LiGaRh4O8 [F-43m] / r2SCAN+SOC (remark: The undoped crystal's own electrons and holes change the coefficient by 10 μV/K or more up to 10¹⁹ per cm³ at 900 K, and the second set's often at heavier doping and lower temperature too. Those values, of which some even have their sign reversed, hang on the gap, and on giving electrons and holes the same relaxation time. r2SCAN usually makes a gap too narrow. HSE06 gives these bands a gap of 2.67 eV; The holes are so heavy that they may hop rather than move in bands, which the calculation assumes) / undoped Seebeck coefficient (900 K): -661 μV/K
Ba2ZnHfS5 [No. 36] / r2SCAN+rVV10 / energy above hull: 33 meV/atom / cohesive energy: 5.08 eV/atom / density: 5.09 g/cm³ / formation energy with spin-orbit coupling: -1.941 eV/atom
CaAu5 [No. 216] / PBEsol+SOC / plasma energy: 4.3 eV / root mean square Fermi speed: 0.70 ×10⁶ m/s / states of both spins at Fermi level: 0.27 per eV per atom / electron phonon coupling lambda: 0.41 / transport electron phonon coupling: 0.42 / phonon energy below which half of the transport coupling lies: 4.3 meV
BaSr4S5 [No. 71], p-type transport / HSE06+SOC / highest power factor over relaxation time (300 K): 18 ×10¹⁰ W/(m K² s) / highest power factor over relaxation time (600 K): 42 ×10¹⁰ W/(m K² s) / highest power factor over relaxation time (900 K): 60 ×10¹⁰ W/(m K² s)
MoCr2Si6 [No. 21], p-type transport / r2SCAN+SOC (remark: The undoped crystal's own electrons and holes change the coefficient by 10 μV/K or more up to 10¹⁹ per cm³ at 600 K and up to 10²⁰ at 900 K, and the second set's often at heavier doping and lower temperature too. Those values hang on the gap, and on giving electrons and holes the same relaxation time. HSE06 gives these bands a gap of 1.10 eV) / highest power factor over relaxation time (300 K): 12 ×10¹⁰ W/(m K² s) / highest power factor over relaxation time (600 K): 38 ×10¹⁰ W/(m K² s) / highest power factor over relaxation time (900 K): 60 ×10¹⁰ W/(m K² s)
Lu2ZrO5 [No. 63] / r2SCAN / nearest neighbours (Zr–O): 2.02 Å / nearest neighbours (Lu–O): 2.13 Å
Rb2TeSe4 [No. 12] / r2SCAN and r2SCAN+rVV10 / highest polar longitudinal frequency: 256 cm-1
PbMgF6 [No. 148] / r2SCAN / electron Frohlich coupling: 4.28 / electron polaron binding: 213 meV / electron polaron mass: 2.4 m_e / mean longitudinal polar phonon: 47 meV
güggenite (Cu2MgO3) / PBEsol+U / static permittivity: 14.1
double perovskite LiBa2ReO6 / r2SCAN / static permittivity: 24.9
cubic Rb2MnF6 / r2SCAN+U / mean phonon frequency (Rb): 79 cm-1 / mean phonon frequency (Mn): 384 cm-1 / mean phonon frequency (F): 301 cm-1
Hf7ZrO16 [No. 1], free carriers (electrons) / HSE06+SOC / highest power factor over relaxation time (300 K): 9.9 ×10¹⁰ W/(m K² s) / highest power factor over relaxation time (600 K): 15 ×10¹⁰ W/(m K² s) / highest power factor over relaxation time (900 K): 17 ×10¹⁰ W/(m K² s)
Ba2YAg5Se6 [No. 12] / r2SCAN+rVV10 / mean phonon frequency (Ag): 82 cm-1 / mean phonon frequency (Ba): 84 cm-1 / mean phonon frequency (Y): 126 cm-1 / mean phonon frequency (Se): 134 cm-1
Sr3Fe2O5 [Cmmm] / r2SCAN+U / nearest neighbours (Fe–O): 1.99 Å / nearest neighbours (Sr–O): 2.55 Å
Ca(VO)2(PO4)2 [No. 43] / r2SCAN+U / highest phonon frequency: 1150 cm-1 / highest longitudinal phonon frequency at gamma: 1141 cm-1 / mean phonon frequency: 479 cm-1 / Debye temperature of the mean phonon frequency: 920 K / widest phonon gap: 150 cm-1 / zero point energy: 89.2 meV/atom
SrAgScSe3 [P21/m] / HSE06+SOC / undoped Seebeck coefficient (900 K): -169 μV/K